{"formula": "cubic ScNiAs", "sg": "F-43m", "xc": "GGA-PBEsol", "K0 [GPa]": 129}
{"formula": "cubic Ba2LaNbO6", "sg": "Fm-3m", "case": "lattice parameters set to Ba2YNbO6 values", "xc": "PET-OMat-S (machine-learned potential)", "K0 [GPa]": 167}
{"formula": "trigonal InGaAlAs3", "sg": "P3m1", "xc": "PET-MAD-S 1.6 (machine-learned potential)", "K0 [GPa]": 62}
{"formula": "tetragonal K2TaSbO6", "sg": "P4/mmm", "xc": "MACE-MPA-0 (machine-learned potential)", "K0 [GPa]": 157}
{"formula": "TaNbN2", "sg": "Pmm2", "xc": "GGA-PBEsol", "K0 [GPa]": 351}
{"formula": "Ru", "sg": "Fm-3m", "measured": "Ru (P63/mmc): bulk modulus = 320.8 GPa (298 K, isothermal)", "xc": "GGA-PBEsol", "K0 [GPa]": 338}
{"formula": "tetragonal Sr2RuTaO6", "sg": "P4/mmm", "xc": "SevenNet-l3i5 (machine-learned potential)", "K0 [GPa]": 172}
{"formula": "cubic MoTi", "sg": "Pm-3m", "case": "lattice parameters set to NbTi values", "xc": "PET-OMAD-S (machine-learned potential)", "K0 [GPa]": 118}
{"formula": "NaCl-type BaO", "measured": "bulk modulus = 74.06 GPa (298 K, isothermal)", "xc": "MACE-MPA-0+D3(BJ) (machine-learned potential)", "K0 [GPa]": 69}
{"formula": "Ba2AlTaO6", "sg": "Fm-3m", "xc": "SevenNet-0 (machine-learned potential)", "K0 [GPa]": 155}
{"formula": "hexagonal Mg2Pt", "sg": "P6_222", "xc": "SevenNet-l3i5 (machine-learned potential)", "K0 [GPa]": 77}
{"formula": "PbSi5", "sg": "P3m1", "xc": "MACE-MPA-0 (machine-learned potential)", "K0 [GPa]": 70}